According to r2SCAN, the (110) surface of FeRuGa6 [Cmmm] (no spin) has a specific surface energy of 1.6 J/m2. At the r2SCAN+rVV10 level, Hf3SiO8(110) surface [P-43m] shows a specific surface energy of 2.1 J/m2. According to r2SCAN, Heusler AlTiCu2(111) surface has a specific surface energy of 2.1 J/m2. According to r2SCAN, WSmN3(010) surface [Pna2_1] has a specific surface energy of 1.6 J/m2. According to r2SCAN, TaTi2C2N(10-13) surface [P6_3/mmc] has a specific surface energy of 2.8 J/m2. According to r2SCAN, RuCoP2(10-13) surface [P6_3/mmc] (without spin polarization) (remark: perhaps lowered by a distortion) has a specific surface energy of 1.0 J/m2. According to r2SCAN, Ga3Mg2Ag2NaS8(102) surface [P-4] has a specific surface energy of 0.5 J/m2. At the r2SCAN level, Si15BC16(100) surface [Cm] (remark: may be polar) shows a specific surface energy of 2.4 J/m2. At the r2SCAN level, InAg3K2(101) surface [Pmma] shows a specific surface energy of 0.4 J/m2. At the r2SCAN+D4 level, holmium tritelluride(0001) surface [P-3m1] shows a specific surface energy of 0.1 J/m2. At the r2SCAN level, VAl38N39(0001) surface [P31m] shows a specific surface energy of 2.2 J/m2. At the r2SCAN level, AlGaO3(0001) surface [R3c] shows a specific surface energy of 1.7 J/m2. At the r2SCAN level, InLa2Ge2(100) surface [P4/mbm] shows a specific surface energy of 0.8 J/m2. According to r2SCAN+rVV10, SnAl2ZnRu4(113) surface [P4/mmm] has a specific surface energy of 2.4 J/m2. At the r2SCAN level, the (001) surface of Mg6TiO8 [C2/m] (remark: may be polar) shows a specific surface energy of 3.4 J/m2. At the r2SCAN+rVV10 level, Sn2Zn2Sb3As(110) surface [C2] (remark: may be polar) shows a specific surface energy of 0.7 J/m2.